La vacancy in La3CuSnSe7 in P63 was studied in r²SCAN+rVV10 with HSE06 band edges, where its luminescence band width at 300 K for capture of an electron by the defect with charge -2 equals 0.28 eV.
Within r²SCAN with HSE06 band edges, F on O's site in BaTi2O5 in Pnma (site 4c at 0.1 0.25 0.92) (remark: further charges may be stable) is found to have a PL band width W(300 K) for hole capture by the 0 state of 0.65 eV.
Interstitial Ti in PbTiO3 in C2/c was studied in r²SCAN with HSE06 band edges (remark: further charges may be stable), where its PL band width W(300 K) for hole capture by the +3 state equals 0.62 eV.
C at the O position (C_O) in moganite (SiO2) in C2/c (site 8f at 0.21 0.43 0.69) was studied in r²SCAN with HSE06 band edges (remark: further charges may be stable), where its PL band width W(300 K) for hole capture by the -1 state equals 0.79 eV.